Calculated properties

Task: estimate the rev-vdW-DF2 result for monoclinic Ru2Co2Ni in P2/m, no. 10.
Answer: average DOS within approximately ±0.2 eV of the Fermi level 1.332 states/eV per atom, spin polarization near the Fermi level -28.88 % and largest atomic spin magnetic moment 1.708 μ_B

Task: estimate the DFT-r2SCAN result for monoclinic Na2CaSnSTe3 in Cm, no. 8 (+1% (100) biaxial strain).
Answer: energy relative to the unstrained structure 0.710 meV/atom and average in-plane stress (tensile positive) 0.305 GPa

Q: What does r2SCAN+D3(BJ) give for orthorhombic Cu2SiO3 in Cmc21, no. 36?
A: The lowest ω_opt(Γ) (< 0 if imaginary) is 23.41 cm-1.

Q: What does DFT-r2SCAN give for rhombohedral SrZnC2O6 in R-3, no. 148 (+0.75% (10-10) biaxial strain)?
A: The calculated minimum direct band gap is 5.412 eV.